Simulation summary

## VBGe2(11-20) in P3m1, 7.2 Å thin film
optB86b-vdW results
vacuum work function: 4.8 eV

## Zn2NCl in R3m, sheet, 3 layers
DFT (LDA) results
remark: doubtful: the k-mesh, or the interpolation on it, may be too coarse
vacuum work function: 4.1 eV

## Sb2Se2Te, neutral Sb vacancy (next to 3 Se and 3 Te) in a sheet, under +1.5% of biaxial strain in its plane, 35-atom cell
revPBE results
remark: doubtful
vacuum work function: 5.1 eV

## TeSe(100) in C2, 11.1 Å thin film
MS2 results
vacuum work function: 5.3 eV

## HfSnS2Te2, free-standing 2D crystal
DFT-PBEsol results
remark: doubtful
vacuum work function: 5.6 eV

## TaSnSe4 in P2/m, free-standing 2D crystal, number of layers: 1
DFT-r2SCAN results
vacuum work function: 5.4 eV

## PtAl2(100) in I4/mcm, 6.1 Å thin film
DFT-PBE results
vacuum work function: 3.8 eV

## Co2HfSi2(100) in I4/mmm, 5.5 Å thin film
SCAN results
vacuum work function: 4.6 eV

## Ag2CuSn(010) in P21/m, 9.1 Å thin film
DFT-PBEsol results
vacuum work function: 4.5 eV

## Nb6AsP5(010) in Imm2, 15.1 Å thin film
DFT-r2SCAN results
vacuum work function: 4.6 eV

## Pt2Mo-type VNi2 in Immm, (100) surface, 3.7 Å film
DFT-PBEsol results
vacuum work function: 4.6 eV

## Hf2NiCu(010) in Amm2, 9.7 Å thin film
DFT-PBEsol results
vacuum work function: 3.8 eV

## Ti2Ag(001) in I4/mmm, 11.9 Å thin film
r²SCAN+rVV10 results
vacuum work function: 4.1 eV

## SrLa, (11-20) film, about 12 Å thick
PBE+D4 results
vacuum work function: 2.5 eV

## ZnPt, (001)-oriented slab, approximately 7 Å thick, with Hg on the outermost Pt sites
DFT-PBE results
vacuum work function: 4.4 eV

## TaMoN2, (10-10)-oriented slab, thickness ≈ 8 Å
DFT-PBEsol results
vacuum work function: 4.4 eV